crystal & space group & functional & result \\
\hline
monoclinic ordered CuInTe₁.₅S₀.₅ & No. 5 & HSE06 hybrid DFT & average distance from S to its 4 nearest neighbors 2.426 angstrom; average distance from Te to its 4 nearest neighbors 2.709 angstrom \\
monoclinic ordered Cu₂HgSiTe₁.₅S₂.₅ & No. 6 & HSE06 hybrid DFT & average distance from S to its 4 nearest neighbors 2.387 angstrom; average distance from Te to its 4 nearest neighbors 2.599 angstrom \\
triclinic Hg₂In₃Li₃S₂Se₆ & No. 1 & HSE06 hybrid DFT & average distance from S to its 4 nearest neighbors 2.492 angstrom \\
orthorhombic Bi₄Cu₄Hf₂O₈S₃Se & No. 38 & r2SCAN meta-GGA & average distance from S to its 4 nearest neighbors 2.382 angstrom \\
monoclinic Cd₂Mg₆S₃Te₉Zn₄ & No. 6 & DFT (PBEsol) & average distance from S to its 4 nearest neighbors 2.502 angstrom; average distance from Te to its 4 nearest neighbors 2.724 angstrom \\
triclinic ordered Li₂TlAlSe₀.₅S₃.₅ & No. 1 & DFT (PBEsol) & average distance from S to its 4 nearest neighbors 2.417 angstrom \\
monoclinic Cu₂SSnTe₂ & No. 9 & DFT (PBEsol) & average distance from S to its 4 nearest neighbors 2.320 angstrom; average distance from Te to its 4 nearest neighbors 2.659 angstrom \\
Sn2BiSbS5 & Cm & r2SCAN meta-GGA & average distance from S to its 4 nearest neighbors 2.810 angstrom \\
orthorhombic ordered Ni₅SiSe₀.₅S₁.₅ & No. 38 & r²SCAN+D3(BJ) & average distance from S to its 4 nearest neighbors 2.185 angstrom \\
triclinic Hg₂In₃Li₃S₅Se₃ & No. 1 & HSE06 hybrid DFT & average distance from S to its 4 nearest neighbors 2.498 angstrom \\
Ni5AlSeS & Cmcm & r²SCAN+rVV10 & average distance from S to its 4 nearest neighbors 2.174 angstrom \\
monoclinic Ag₂GeHgS₂Te₂ & No. 5 & DFT (PBEsol) & average distance from S to its 4 nearest neighbors 2.468 angstrom \\